Simulation summary

r²SCAN gives carbon diffusion along the CSL heterointerface of Cu(111) and N-terminated TaN(0001) in the WC structure (periodic interface cell with 4:3 surface cells, 30° between the lattices, TaN strain -0.6% × -0.6%) (remark: this method missed its lab check; an idealized interface) an interstitial C migration energy along [-101] of 1.11 eV and an interstitial C migration energy along [1-21] of 1.11 eV. PBEsol gives C diffusion along the coincidence interface of W(001) with TiN(001) (periodic interface cell with 8:9 surface cells, 45° between the lattices, TiN strain -0.2% × -0.2%) (remark: the same calculation in r2SCAN missed its lab check; an idealized interface) an interstitial C migration energy along [010] of 1.66 eV and an interstitial C migration energy along [-100] of 1.66 eV. r²SCAN predicts that C diffusion along the Σ27 (115)[1-10] symmetric tilt grain boundary in fcc Cu (remark: this method missed its lab check) has an interstitial C migration energy along [1-10] of 0.40 eV and an interstitial C migration energy along [55-2] of 1.50 eV. r²SCAN predicts that C diffusion along the Σ11 (332)[1-10] symmetric tilt grain boundary in bcc Mo (remark: this method missed its lab check) has an interstitial C migration energy along [1-10] of 2.16 eV and an interstitial C migration energy along [11-3] of 1.19 eV.